MgTaCN [P4/mmm] by r²SCAN → formation energy from the elements -0.78 eV atom⁻¹
cadmium gallium tin nitride (CdGa2SnN4) [I-4] by r²SCAN → formation energy from the elements -0.22 eV atom⁻¹
rubidium rhenium fluoride (RbReF6) [R-3] by r²SCAN → formation energy from the elements -2.65 eV atom⁻¹
Hf12Pb5B6Bi4 [P-62m] by PBEsol → formation energy from the elements -0.43 eV atom⁻¹
Sb3Se2 [R-3m] by r2SCAN+rVV10 → formation energy from the elements -0.12 eV atom⁻¹
intermetallic WAl12 [Im-3] by PBEsol → formation energy from the elements -0.07 eV atom⁻¹
Mg2Ti3O8 [P63mc] by HSE06 → formation energy from the elements -3.08 eV atom⁻¹
CsLiMg3(BF4)8 [P-1] by r²SCAN → formation energy from the elements -3.27 eV atom⁻¹
PbCu2SiS4 [P3121] by HSE06 → formation energy from the elements -0.59 eV atom⁻¹
sodium praseodymium telluride (NaPrTe2) [I4/mcm] by r2SCAN+rVV10 → formation energy from the elements -1.32 eV atom⁻¹
Ge2B2O5 [C2/c] by HSE06 → formation energy from the elements -1.85 eV atom⁻¹
Nd2Se2S [Pnma] by r2SCAN+rVV10 → formation energy from the elements -2.26 eV atom⁻¹
LiInSe2 [R-3m], no spin by r2SCAN+rVV10 → formation energy from the elements -0.99 eV atom⁻¹
beryllium gallium tin arsenide (BeGa2SnAs4) [Pmn21] by r²SCAN → formation energy from the elements -0.34 eV atom⁻¹
AsO (arsenic monoxide) [P21/c] by r2SCAN+rVV10 → formation energy from the elements -0.91 eV atom⁻¹
Sr2ZnO3 [Immm] by r2SCAN+U → formation energy from the elements -2.52 eV atom⁻¹
BiTa29N50 [Amm2] by r²SCAN → formation energy from the elements -1.18 eV atom⁻¹
tantalum selenide (Ta2Se) [P4/ncc] by r2SCAN+D4 → formation energy from the elements -0.52 eV atom⁻¹
calcium ruthenium silicide (Ca3Ru4Si4) [I4/mmm] by r²SCAN → formation energy from the elements -0.75 eV atom⁻¹
Zn2ScTi2TaO10 [Pbcm] by r2SCANh → formation energy from the elements -2.96 eV atom⁻¹
CdSe [P3121] by r2SCAN+rVV10 → formation energy from the elements -0.67 eV atom⁻¹; vs lab value: CdSe (P63mc): formation enthalpy -32.6 kcal/mol, or -0.707 eV/atom (300 K)
Hg3O2Cl2 [P21/c] by r2SCAN+rVV10 → formation energy from the elements -0.60 eV atom⁻¹
gold hafnium oxide (AuHf23O48) [Imm2] by r²SCAN → formation energy from the elements -3.57 eV atom⁻¹
KGdHfO4 [Pbcm] by r²SCAN → formation energy from the elements -3.33 eV atom⁻¹